{"formula": "(100)-oriented Pd5Ni2 surface", "sg": "I4/mmm", "case": "4.0 Å slab", "xc": "r2SCAN meta-GGA", "density of states within about 0.2 eV of the Fermi energy [states/eV per atom]": 1.064, "spin polarization near EF [%]": -56.22, "largest atomic spin magnetic moment [μB]": 1.004}
{"formula": "(010)-oriented NbVSb4 surface", "sg": "Cm", "case": "3.6 Å slab", "xc": "vdW-DF2", "density of states within about 0.2 eV of the Fermi energy [states/eV per atom]": 0.764, "spin polarization near EF [%]": 19.50, "largest atomic spin magnetic moment [μB]": 2.003}
{"formula": "(11-20)-oriented La3Pd2Ag surface", "sg": "R-3c", "case": "7.7 Å slab", "xc": "HSE06 hybrid DFT", "remark": "doubtful: the cells may differ in a second way, such as a distortion that only some of them made, so their differences needn't come from the stated change", "density of states within about 0.2 eV of the Fermi energy [states/eV per atom]": 0.832}
{"formula": "(11-20)-oriented Y3PdAg2 surface", "sg": "P-3m1", "case": "10.0 Å slab", "xc": "r2SCAN+SOC", "density of states within about 0.2 eV of the Fermi energy [states/eV per atom]": 0.801}
{"formula": "(10-10)-oriented Rh5Co surface", "sg": "P-3m1", "case": "9.2 Å slab", "xc": "r2SCAN meta-GGA", "density of states within about 0.2 eV of the Fermi energy [states/eV per atom]": 1.375, "spin polarization near EF [%]": -11.95, "largest atomic spin magnetic moment [μB]": 2.214}
{"formula": "Zr3Ru2NiGa3", "sg": "P-62m", "case": "(10-10) surface, 18.4 Å film", "xc": "HSE06 hybrid DFT", "density of states within about 0.2 eV of the Fermi energy [states/eV per atom]": 0.532}
{"formula": "PuOs2Si2", "sg": "I4/mmm", "xc": "DFT-LDA", "density of states within about 0.2 eV of the Fermi energy [states/eV per atom]": 2.143, "spin polarization near EF [%]": 74.03, "largest atomic spin magnetic moment [μB]": 4.703}
{"formula": "(110)-oriented Fe2Ir3Zn surface", "sg": "P4/mmm", "case": "5.7 Å slab", "xc": "GGA-PBEsol", "density of states within about 0.2 eV of the Fermi energy [states/eV per atom]": 1.247, "spin polarization near EF [%]": 9.39, "largest atomic spin magnetic moment [μB]": 2.640}
{"formula": "NbWMo", "sg": "C2/m", "xc": "r2SCAN meta-GGA", "density of states within about 0.2 eV of the Fermi energy [states/eV per atom]": 0.468}
{"formula": "Mg3Y3Ir2Au", "case": "(10-10)-cut slab, slab thickness of about 13 Å, indexed in the ordered cell, Y atoms nearest the surface replaced with La", "xc": "GGA-PBEsol", "density of states within about 0.2 eV of the Fermi energy [states/eV per atom]": 0.633}
{"formula": "(10-10)-oriented Ir2B3 surface", "sg": "P6_3/mmc", "case": "8.0 Å slab", "xc": "GGA-PBEsol", "density of states within about 0.2 eV of the Fermi energy [states/eV per atom]": 0.250}
{"formula": "Y3Ir2AgIn3", "sg": "P-62m", "case": "(10-10) surface, 13.1 Å film", "xc": "r2SCAN meta-GGA", "remark": "doubtful", "density of states within about 0.2 eV of the Fermi energy [states/eV per atom]": 0.541}
{"formula": "NiHfAs2", "case": "(100)-cut slab, slab thickness of about 10 Å, indexed in the ordered cell, As atoms nearest the surface replaced with Sb", "xc": "GGA-PBEsol", "density of states within about 0.2 eV of the Fermi energy [states/eV per atom]": 0.667}
{"formula": "NbFeNi2", "sg": "I4/mmm", "xc": "HSEsol", "density of states within about 0.2 eV of the Fermi energy [states/eV per atom]": 0.298, "spin polarization near EF [%]": -22.26, "largest atomic spin magnetic moment [μB]": 2.831}
{"formula": "V3W3Mo2", "sg": "Immm", "case": "(100) surface, 7.7 Å film", "xc": "r2SCAN+rVV10+SOC", "density of states within about 0.2 eV of the Fermi energy [states/eV per atom]": 0.917}
{"formula": "(110)-oriented Zr4Al surface", "sg": "I4/m", "case": "19.8 Å slab", "xc": "DFT-LDA", "density of states within about 0.2 eV of the Fermi energy [states/eV per atom]": 1.368}